When W3MoTe8 [P-6m2] is calculated with r²SCAN+rVV10, the E_f is -0.14 eV/atom.
When ScGaN2 [Pmmn] is calculated with DFT-PBE, the E_f is -0.92 eV/atom.
We ran DFT-PBEsol on Ca2FeSnO6 [P4/mmm] and found that its E_f is -2.09 eV/atom.
We ran DFT-PBE on WMoS2Se2 [P-6m2] (remark: doubtful: it includes the strain energy of another functional's geometry) and found that its E_f is -0.71 eV/atom.